γ-InSe (R3m) with Br on 2% of the Se sites (3.4×10²⁰ cm⁻³), bulk layered crystal, periodic array of neutral dopants, site beside 3 In (in its layer's upper half, along z), at the undoped r2SCAN+rVV10 lattice, site symmetry 3m, no spin-orbit coupling
functional: r2SCAN on r2SCAN+rVV10 geometries
remark: the same calculation in HSE06 missed its lab check; another form is close in energy, and other methods may prefer it
ΔEBM (pristine host, rigid-band model, equal electron density): 0.831 eV
rigid-band electron optical effective mass of the undoped host at equal carrier density: 0.314 m0
unscreened plasma frequency ħω_p (rigid-band model of the undoped host, same electron density): 1.22 eV

InSb (F-43m) at a substitutional S doping level of 9.0×10²⁰ cm⁻³ (Sb-site dopant fraction x = 6.25%), periodically repeated neutral impurity, at the pure host's r2SCAN+rVV10 lattice constants, SOC not included
functional: TASK on r2SCAN geometries
remark: the same calculation in HSE06 missed its lab check; the sampled k-points may miss some valleys
absorption-edge blueshift for the pristine host with as many added electrons and a uniform compensating background: 1.194 eV
optical effective mass for the same electron doping modelled by a uniform neutralising background instead of dopants: 0.213 m0
bare free-carrier plasmon energy of the impurity-free host with the same number of added electrons in jellium: 2.41 eV

InP (F-43m) at 6.25% Ca occupancy of the In site (1.2×10²¹ Ca atoms per cm³), periodically repeated neutral impurity, at the pure host's r2SCAN+rVV10 lattice constants, SOC not included
functional: r2SCAN
remark: the same calculation in HSE06 missed its lab check
Burstein–Moss shift of the undoped host at the same hole concentration in the rigid-band approximation: 0.519 eV
Drude effective mass for an equal density of holes in the rigid bands of the undoped host: 0.540 m0
ħω_p (unscreened, undoped host in the RBA, equal hole density): 1.77 eV

ZnTe (F-43m) at 6.25% Na occupancy of the Zn site (1.1×10²¹ Na atoms per cm³), periodically repeated neutral impurity, at the pure host's r2SCAN+rVV10 lattice constants, SOC not included
functional: LAK on r2SCAN geometries
remark: the same calculation in HSE06 missed its lab check
Burstein–Moss shift of the undoped host at the same hole concentration in the rigid-band approximation: 0.454 eV
Drude effective mass for an equal density of holes in the rigid bands of the undoped host: 0.548 m0
ħω_p (unscreened, undoped host in the RBA, equal hole density): 1.67 eV

bulk InN (P63mc) in which sulfur occupies 6.25% of the nitrogen positions (impurity density 2.0×10²¹ cm⁻³), regularly spaced neutral dopants, constrained to the pristine r2SCAN cell, no SO coupling
functional: TASK on r2SCAN geometries
remark: the same calculation in HSE06 missed its lab check
ΔEBM (pristine host, rigid-band model, equal electron density): 2.334 eV
rigid-band electron optical effective mass of the undoped host at equal carrier density: 0.525 m0
unscreened plasma frequency ħω_p (rigid-band model of the undoped host, same electron density): 2.30 eV

InSb (F-43m) at a substitutional Be doping level of 4.5×10²⁰ cm⁻³ (In-site dopant fraction x = 3.12%), periodically repeated neutral impurity, at the pure host's r2SCAN+rVV10 lattice constants, SOC not included
functional: HSE06 on r2SCAN geometries
remark: this method missed its lab check
Burstein–Moss shift of the undoped host at the same hole concentration in the rigid-band approximation: 0.402 eV
Drude effective mass for an equal density of holes in the rigid bands of the undoped host: 0.370 m0
ħω_p (unscreened, undoped host in the RBA, equal hole density): 1.30 eV

In_Cd-doped wurtzite CdSe (P63mc, 2.78% of Cd sites, 4.9×10²⁰ cm⁻³), periodically repeated neutral impurity, at the pure host's r2SCAN+rVV10 lattice constants, SOC not included
functional: HSE06 on r2SCAN geometries
remark: this method missed its lab check
ΔEBM (pristine host, rigid-band model, equal electron density): 1.262 eV
rigid-band electron optical effective mass of the undoped host at equal carrier density: 0.315 m0
unscreened plasma frequency ħω_p (rigid-band model of the undoped host, same electron density): 1.46 eV

P-4m2 phase of GaAlAs₂ with cadmium substituted for 6.25% of its gallium atoms (6.8×10²⁰ dopants per cm³), ordered alloy phase, periodic dopants in the neutral charge state, undoped r2SCAN lattice vectors, spin-orbit effects omitted
functional: r2SCAN
remark: the same calculation in HSE06 missed its lab check
Burstein–Moss shift of the undoped host at the same hole concentration in the rigid-band approximation: 0.266 eV
Drude effective mass for an equal density of holes in the rigid bands of the undoped host: 0.484 m0
ħω_p (unscreened, undoped host in the RBA, equal hole density): 1.40 eV

InN (P63mc) with Se on 2.78% of the N sites (8.9×10²⁰ cm⁻³), periodic array of neutral dopants, at the undoped r2SCAN lattice, no spin-orbit coupling
functional: r2SCAN
remark: the same calculation in HSE06 missed its lab check
absorption-edge blueshift for the pristine host with as many added electrons and a uniform compensating background: 1.728 eV
optical effective mass for the same electron doping modelled by a uniform neutralising background instead of dopants: 0.427 m0
bare free-carrier plasmon energy of the impurity-free host with the same number of added electrons in jellium: 1.70 eV

CdTe (F-43m) with P on 1.56% of the Te sites (2.3×10²⁰ cm⁻³), periodic array of neutral dopants, at the undoped r2SCAN+rVV10 lattice, no spin-orbit coupling
functional: TASK on r2SCAN geometries
remark: the same calculation in HSE06 missed its lab check
doping-induced increase in optical bandgap: 0.133 eV
m*h,opt: 0.631 m0
bare plasma frequency ωp: 0.703 eV

GaSb (F-43m) at 6.25% Zn occupancy of the Ga site (1.1×10²¹ Zn atoms per cm³), periodically repeated neutral impurity, at the pure host's r2SCAN+rVV10 lattice constants, SOC not included
functional: r2SCAN
remark: the same calculation in HSE06 missed its lab check
doping-induced increase in optical bandgap: 0.714 eV
m*h,opt: 0.349 m0
bare plasma frequency ωp: 2.08 eV

ZnSe (F-43m) at 6.25% Li occupancy of the Zn site (1.4×10²¹ Li atoms per cm³), regularly spaced neutral dopants, constrained to the pristine r2SCAN cell, no SO coupling
functional: r2SCAN
remark: the same calculation in HSE06 missed its lab check
Burstein–Moss shift of the undoped host at the same hole concentration in the rigid-band approximation: 0.428 eV
Drude effective mass for an equal density of holes in the rigid bands of the undoped host: 0.717 m0
ħω_p (unscreened, undoped host in the RBA, equal hole density): 1.63 eV

GaSb (F-43m) at a substitutional S doping level of 5.5×10²⁰ cm⁻³ (Sb-site dopant fraction x = 3.12%), periodically repeated neutral impurity, at the pure host's r2SCAN+rVV10 lattice constants, SOC not included
functional: TASK on r2SCAN geometries
remark: the same calculation in HSE06 missed its lab check; the sampled k-points may miss some valleys
absorption-edge blueshift for the pristine host with as many added electrons and a uniform compensating background: 0.597 eV
optical effective mass for the same electron doping modelled by a uniform neutralising background instead of dopants: 0.175 m0
bare free-carrier plasmon energy of the impurity-free host with the same number of added electrons in jellium: 2.08 eV

cubic In₂O₃ (space group Ia-3) in which I replaces 1.04% of the O atoms (4.8×10²⁰ cm⁻³), regularly spaced neutral dopants, constrained to the pristine r2SCAN cell, no SO coupling
functional: LAK on r2SCAN geometries
remark: the same calculation in HSE06 missed its lab check
ΔEBM (pristine host, rigid-band model, equal electron density): 0.821 eV
rigid-band electron optical effective mass of the undoped host at equal carrier density: 0.335 m0
unscreened plasma frequency ħω_p (rigid-band model of the undoped host, same electron density): 1.40 eV

AlN (P63mc) with O on 1.39% of the N sites (6.7×10²⁰ cm⁻³), periodic array of neutral dopants, at the undoped r2SCAN lattice, no spin-orbit coupling
functional: r2SCAN
remark: the same calculation in HSE06 missed its lab check; the sampled k-points may miss some valleys
absorption-edge blueshift for the pristine host with as many added electrons and a uniform compensating background: 0.804 eV
optical effective mass for the same electron doping modelled by a uniform neutralising background instead of dopants: 0.451 m0
bare free-carrier plasmon energy of the impurity-free host with the same number of added electrons in jellium: 1.43 eV

rutile GeO₂ (P42/mnm) with Sb/(Sb+Ge) = 6.25% (2.2×10²¹ cm⁻³), regularly spaced neutral dopants, constrained to the pristine r2SCAN cell, no SO coupling
functional: LAK on r2SCAN geometries
remark: the same calculation in HSE06 missed its lab check
ΔEBM (pristine host, rigid-band model, equal electron density): 1.848 eV
rigid-band electron optical effective mass of the undoped host at equal carrier density: 0.553 m0
unscreened plasma frequency ħω_p (rigid-band model of the undoped host, same electron density): 2.36 eV

InSb (F-43m) at a substitutional Zn doping level of 4.5×10²⁰ cm⁻³ (In-site dopant fraction x = 3.12%), periodically repeated neutral impurity, at the pure host's r2SCAN+rVV10 lattice constants, SOC not included
functional: TASK on r2SCAN geometries
remark: the same calculation in HSE06 missed its lab check
doping-induced increase in optical bandgap: 0.407 eV
m*h,opt: 0.366 m0
bare plasma frequency ωp: 1.30 eV

GaSb (F-43m) with Te on 3.12% of the Sb sites (5.5×10²⁰ cm⁻³), periodic array of neutral dopants, at the undoped r2SCAN+rVV10 lattice, no spin-orbit coupling
functional: LAK on r2SCAN geometries
remark: the same calculation in HSE06 missed its lab check
ΔEBM (pristine host, rigid-band model, equal electron density): 0.501 eV
rigid-band electron optical effective mass of the undoped host at equal carrier density: 0.178 m0
unscreened plasma frequency ħω_p (rigid-band model of the undoped host, same electron density): 2.06 eV

bulk GaN (P63mc) in which hafnium occupies 2.78% of the gallium positions (impurity density 1.2×10²¹ cm⁻³), regularly spaced neutral dopants, constrained to the pristine r2SCAN cell, no SO coupling
functional: TASK on r2SCAN geometries
remark: the same calculation in HSE06 missed its lab check
ΔEBM (pristine host, rigid-band model, equal electron density): 1.516 eV
rigid-band electron optical effective mass of the undoped host at equal carrier density: 0.445 m0
unscreened plasma frequency ħω_p (rigid-band model of the undoped host, same electron density): 1.95 eV

GaAlAs2 (P-4m2) with Te on 1.56% of the As sites (3.4×10²⁰ cm⁻³), ordered alloy, periodic array of neutral dopants, at the undoped r2SCAN lattice, no spin-orbit coupling
functional: r2SCAN
remark: the same calculation in HSE06 missed its lab check; the sampled k-points may miss some valleys
absorption-edge blueshift for the pristine host with as many added electrons and a uniform compensating background: 0.309 eV
optical effective mass for the same electron doping modelled by a uniform neutralising background instead of dopants: 0.276 m0
bare free-carrier plasmon energy of the impurity-free host with the same number of added electrons in jellium: 1.31 eV

P-4m2 phase of GaAlAs₂ with silicon substituted for 3.12% of its gallium atoms (3.4×10²⁰ dopants per cm³), ordered alloy phase, periodic dopants in the neutral charge state, undoped r2SCAN lattice vectors, spin-orbit effects omitted
functional: LAK on r2SCAN geometries
remark: the same calculation in HSE06 missed its lab check; the sampled k-points may miss some valleys
absorption-edge blueshift for the pristine host with as many added electrons and a uniform compensating background: 0.182 eV
optical effective mass for the same electron doping modelled by a uniform neutralising background instead of dopants: 0.311 m0
bare free-carrier plasmon energy of the impurity-free host with the same number of added electrons in jellium: 1.23 eV

GaAs (F-43m) with Hg on 3.12% of the Ga sites (6.9×10²⁰ cm⁻³), periodic array of neutral dopants, at the undoped r2SCAN lattice, no spin-orbit coupling
functional: LAK on r2SCAN geometries
remark: the same calculation in HSE06 missed its lab check
doping-induced increase in optical bandgap: 0.251 eV
m*h,opt: 0.436 m0
bare plasma frequency ωp: 1.47 eV

InSb (F-43m) at a substitutional Si doping level of 9.0×10²⁰ cm⁻³ (Sb-site dopant fraction x = 6.25%), periodically repeated neutral impurity, at the pure host's r2SCAN+rVV10 lattice constants, SOC not included
functional: TASK on r2SCAN geometries
remark: the same calculation in HSE06 missed its lab check
doping-induced increase in optical bandgap: 0.638 eV
m*h,opt: 0.388 m0
bare plasma frequency ωp: 1.79 eV

bulk ZnO (P63mc) in which bismuth occupies 2.78% of the zinc positions (impurity density 1.2×10²¹ cm⁻³), regularly spaced neutral dopants, constrained to the pristine r2SCAN cell, no SO coupling
functional: HSE06 on r2SCAN geometries
remark: this method missed its lab check
ΔEBM (pristine host, rigid-band model, equal electron density): 1.320 eV
rigid-band electron optical effective mass of the undoped host at equal carrier density: 0.447 m0
unscreened plasma frequency ħω_p (rigid-band model of the undoped host, same electron density): 1.90 eV

CdTe (F-43m) at a substitutional N doping level of 9.0×10²⁰ cm⁻³ (Te-site dopant fraction x = 6.25%), periodically repeated neutral impurity, at the pure host's r2SCAN+rVV10 lattice constants, SOC not included
functional: HSE06 on r2SCAN geometries
remark: this method missed its lab check
Burstein–Moss shift of the undoped host at the same hole concentration in the rigid-band approximation: 0.392 eV
Drude effective mass for an equal density of holes in the rigid bands of the undoped host: 0.616 m0
ħω_p (unscreened, undoped host in the RBA, equal hole density): 1.42 eV

cubic ZnS (F-43m) doped with Cl on 6.25% of the S sites (1.6×10²¹ cm⁻³), regularly spaced neutral dopants, constrained to the pristine r2SCAN cell, no SO coupling
functional: TASK on r2SCAN geometries
remark: the same calculation in HSE06 missed its lab check
ΔEBM (pristine host, rigid-band model, equal electron density): 1.102 eV
rigid-band electron optical effective mass of the undoped host at equal carrier density: 0.498 m0
unscreened plasma frequency ħω_p (rigid-band model of the undoped host, same electron density): 2.10 eV

InSb (F-43m) with Mg on 6.25% of the In sites (9.0×10²⁰ cm⁻³), periodic array of neutral dopants, at the undoped r2SCAN+rVV10 lattice, no spin-orbit coupling
functional: HSE06 on r2SCAN geometries
remark: this method missed its lab check
Burstein–Moss shift of the undoped host at the same hole concentration in the rigid-band approximation: 0.608 eV
Drude effective mass for an equal density of holes in the rigid bands of the undoped host: 0.393 m0
ħω_p (unscreened, undoped host in the RBA, equal hole density): 1.78 eV

CdTe (F-43m) with Al on 3.12% of the Cd sites (4.5×10²⁰ cm⁻³), periodic array of neutral dopants, at the undoped r2SCAN+rVV10 lattice, no spin-orbit coupling
functional: HSE06 on r2SCAN geometries
remark: this method missed its lab check
ΔEBM (pristine host, rigid-band model, equal electron density): 1.142 eV
rigid-band electron optical effective mass of the undoped host at equal carrier density: 0.342 m0
unscreened plasma frequency ħω_p (rigid-band model of the undoped host, same electron density): 1.35 eV

GaSb (F-43m) at 6.25% Te occupancy of the Sb site (1.1×10²¹ Te atoms per cm³), periodically repeated neutral impurity, at the pure host's r2SCAN+rVV10 lattice constants, SOC not included
functional: r2SCAN
remark: the same calculation in HSE06 missed its lab check
ΔEBM (pristine host, rigid-band model, equal electron density): 0.712 eV
rigid-band electron optical effective mass of the undoped host at equal carrier density: 0.204 m0
unscreened plasma frequency ħω_p (rigid-band model of the undoped host, same electron density): 2.72 eV

GaSb (F-43m) with Ge on 3.12% of the Ga sites (5.5×10²⁰ cm⁻³), periodic array of neutral dopants, at the undoped r2SCAN+rVV10 lattice, no spin-orbit coupling
functional: r2SCAN
remark: the same calculation in HSE06 missed its lab check; the sampled k-points may miss some valleys
absorption-edge blueshift for the pristine host with as many added electrons and a uniform compensating background: 0.587 eV
optical effective mass for the same electron doping modelled by a uniform neutralising background instead of dopants: 0.170 m0
bare free-carrier plasmon energy of the impurity-free host with the same number of added electrons in jellium: 2.11 eV

γ-InSe (R3m) with Cl on 6.25% of the Se sites (1.1×10²¹ cm⁻³), bulk layered crystal, periodic array of neutral dopants, site beside 3 In (in its layer's upper half, along z), at the undoped r2SCAN+rVV10 lattice, no spin-orbit coupling
functional: r2SCAN on r2SCAN+rVV10 geometries
remark: the same calculation in HSE06 missed its lab check; the sampled k-points may miss some valleys
absorption-edge blueshift for the pristine host with as many added electrons and a uniform compensating background: 0.974 eV
optical effective mass for the same electron doping modelled by a uniform neutralising background instead of dopants: 0.402 m0
bare free-carrier plasmon energy of the impurity-free host with the same number of added electrons in jellium: 1.91 eV

ZnO (P63mc) with Mo on 1.39% of the Zn sites (5.9×10²⁰ cm⁻³), periodic array of neutral dopants, at the undoped r2SCAN lattice, site symmetry 3m, no spin-orbit coupling
functional: TASK on r2SCAN geometries
remark: the same calculation in HSE06 missed its lab check
ΔEBM (pristine host, rigid-band model, equal electron density): 1.281 eV
rigid-band electron optical effective mass of the undoped host at equal carrier density: 0.460 m0
unscreened plasma frequency ħω_p (rigid-band model of the undoped host, same electron density): 1.88 eV